{"compound": "AgPb2Br5", "space_group": "C2/c, #15", "system": "at 1.5 gigapascals", "method": "DFT (r2SCAN)", "lowest optical phonon at the zone centre (negative if imaginary) [cm⁻¹]": 25.35, "mean electronic relative permittivity": 5.684, "long-wavelength refractive index (mean over directions)": 2.384}